formula, space group, method, Bader volume averaged over C sites [Å^3], Bader volume averaged over H sites [Å^3], Bader volume averaged over O sites [Å^3], Bader volume averaged over N sites [Å^3], Bader volume averaged over Br sites [Å^3]
C18H10Br2N2O4, P21/c, r²SCAN+rVV10, 9.5, 5.6, 17.9, 12.7, 37.1